formula & case & theory & remark & segregation energy from the film's middle (negative if favorable) [eV per Nb] \\
\hline
slab model of the orthorhombic Pca21 HfO$_{2}$ (001) surface (free-standing, 6 cation layers) & polar axis c, 1×2 cell, with 2 × (OH⁻ added on the positive face and H⁺ added on the negative face), doped with 1 Nb for Hf and 1 N for O per 52 Å² cell, dopants in the outermost cation layer at the polarization's negative face & one-shot HSE06 on r2SCAN+rVV10 orbitals and geometries & the same calculation in r2SCAN+rVV10 missed its lab check & -1.339 \\